Simulation summary

Calculations on a neutral sulfur-site vacancy (V_{S}) (site 3 of 3) in Cd2Zn4S3Se3 (space group P3m1) (simulation box of 48 atoms) with HSE06 yield a theoretical widest gap near the Fermi level of 1.904 eV and a theoretical gap between filled and empty levels of 1.904 eV. Calculations on a neutral O vacancy (next to 2 Cd and 2 Zn) in CdZnO2 (space group Cmmm) (32-atom cell) with r2SCAN yield a theoretical widest gap near the Fermi level of 1.366 eV and a theoretical gap between filled and empty levels of 1.366 eV. With MN15, we obtain for a neutral tellurium-site vacancy (V_{Te}) (site 1 of 5) in Cd2Hg4STe5 (space group P3m1) (simulation box of 36 atoms) a theoretical widest gap near the Fermi level of 1.204 eV and a theoretical gap between filled and empty levels of 1.204 eV. Calculations on a bismuth-for-zirconium substitution (Bi_{Zr}) in ZrS3 (space group P2_1/m) (1-in-8 replacement) with MVS yield a theoretical widest gap near the Fermi level of 1.241 eV and a theoretical gap between filled and empty levels of 0.091 eV. Experiment gives undoped ZrS3 (ZrSe3 type, P21/m) an optical gap of 2.2 eV (optical absorption).